## HfTaNbWSi2 [Cm, #8]
AM05 results
remark: doubtful: it includes the strain energy of another functional's geometry
excess enthalpy over a mechanical mixture of Fmm2 HfTa2WSi2 and Fmm2 HfNb2WSi2: -1.146 meV atom⁻¹